DFT results

Cs2PbF2Cl2 (I4/mmm), (100) surface, 12.2 Å film by r2SCAN+SOC (remark: doubtful: it includes the strain energy of another functional's geometry) -> surface energy σ 0.21 J/m²
(110)-oriented KHSeO3 surface (P-1), film 10.0 angstroms in thickness by MACE-MPA-0 (machine-learned potential) -> surface energy σ 0.21 J/m²